{"compound": "TiN (100), bare", "system": "reaction MoCl5 → MoCl4* + Cl* at a full inhibitor layer of CF3COOH (bound by CF3COOH → C2O2F3* + ½ H2; 5.6 per nm²), 1.78 nm² supercell", "method": "rev-vdW-DF2//r2SCAN+rVV10", "remark": "not checked against measurements; from a constrained structure, not a true saddle", "transition-state energy (relative to the separated reactants) [eV]": 2.76, "activation barrier (from the adsorbed state) [eV]": 3.05, "shift of the transition-state energy by the inhibitor (inhibited less uninhibited surface, each at its best site) [eV]": 7.59}
{"compound": "the gas-phase reaction AlI3 + HF → AlFI2 + HI", "method": "transition-state theory on r2SCAN-D4//PBE0-D3(BJ)", "remark": "not checked against measurements; the saddle lies below the separated products; the reactants first form a complex; the barrier from the reactants' complex may be much higher", "log10 of the rate per molecule in s⁻¹ under 100 Pa of the co-reactant (400 °C)": 6.5}